Calculated properties

r2SCAN ΔSCF predicts that a Zn atom (neighbours O at 1.95, 1.99 and 2.03 Å; H at 1.63 Å; nearest metal Zn at 2.79 Å; 1.63 Å from the defect) at interstitial H (charge -1; as H on metal; nearest metals Zn at 1.6 Å, Zn at 1.7 Å, In at 2.6 Å, In at 2.7 Å and In at 3.5 Å) in non-crystalline In–Ga–Zn oxide with [In]:[Ga]:[Zn] = 3:1:1 (remark: not checked against measurements; a learned potential made the glass; usually not the lowest form at this charge; includes a lasting rearrangement of the glass; without the cell's charged background, about 0.2 eV higher per unit of positive charge) has a ΔE_B(Zn 2p) with respect to the pristine-film Zn average of -0.18 eV.
HSE06 + Boltzmann transport with a constant mean free path gives LuRhSn (P-62m) (r2SCAN structure) (remark: not checked against measurements) a transverse ordinary magnetoresistance Δρ/ρ_0 (three-axis mean, B × mean free path = 100 T·nm) of 0.97 %, a transverse ordinary magnetoresistance Δρ/ρ_0 (three-axis mean, B × mean free path = 1000 T·nm) of 22 %, a longitudinal orbital magnetoresistance Δρ/ρ at Bℓ = 100 T nm, averaged over three axes of 0.33 % and a longitudinal orbital magnetoresistance Δρ/ρ at Bℓ = 1000 T nm, averaged over three axes of 6.4 %.
PBEsol on r2SCAN+rVV10 geometries gives Y substituting for Hf at the 180° domain wall on (110) in ferroelectric orthorhombic (Pca2_1) HfO₂ (with the tetragonal pattern reversed and the polar layers in register, charge -1, defect at (0, 0, 0) of the non-polar parent's cell, one defect per 73 Å² of wall, wall moving with oxygen crossing the cation plane) (remark: not checked against measurements; depends on the cell's width) a domain-wall motion barrier without the defect, for the same wall area of 0.276 eV.
harmonic transition-state theory on RPBE//rev-vdW-DF2 gives the elementary step SiClI₂* + * → SiI₂* + Cl* on CoSi₂(111) with Si termination a log10 of the forward rate constant in s⁻¹ at 200 °C of 9.4, a log10 of the forward rate constant in s⁻¹ at 300 °C of 10.0, a log10 of the forward rate constant in s⁻¹ at 400 °C of 10.4 and a log10 of the reverse reaction rate per site in s⁻¹ at unit coverages and 300 °C of 9.7.
HSE06 gives a vacancy of O next to interstitial H in alpha-quartz GeO2 (P3121) (in its lowest form at each charge) (remark: not checked against measurements) a minimum principal component of the elastic dipole tensor, charge state +1, Fermi level at the valence band maximum (positive for expansion) of -7.3 eV, an elastic dipole P_mid (intermediate eigenvalue, positive for outward expansion of the crystal), charge +1, E_F = VBM of -2.3 eV and a maximum eigenvalue of the elastic dipole tensor P_ij for q = +1 and E_F = E_VBM (positive = expansive) of 1.5 eV.
ωB97M-V//ωB97X-D3(BJ) gives the gas-phase dissociation RhCp(CO)(PF3)⁺ → RhCp(CO)⁺ + PF3 (remark: not checked against measurements) an energy of dissociation at 0 K of 1.67 eV.
ωB97X-D3(BJ) predicts that the transition state of the gas-phase abstraction Si(CH3)3(N(CH3)2) + CH3 → Si(CH3)3(N(CH2)(CH3)) + CH4 (doublet PES) has a modulus of the imaginary frequency ω‡ of 1466 1/cm, a sum of Hirshfeld atomic charges Σq over the fragment from reactant 1 of 0.06 e and an excess of spin-up over spin-down electrons on the first reactant's atoms of 0.45.
r2SCAN+rVV10//rev-vdW-DF2 predicts that atomic Cl adsorbed on Mo/Si-terminated tetragonal MoSi2(110) (remark: the same calculation in rev-vdW-DF2 missed its lab check on binding energies) has a harmonic free energy of adsorption at 10 Pa and 200 °C of -2.78 eV, a harmonic free energy of adsorption at 10 Pa and 300 °C of -2.58 eV and a harmonic free energy of adsorption at 10 Pa and 400 °C of -2.38 eV.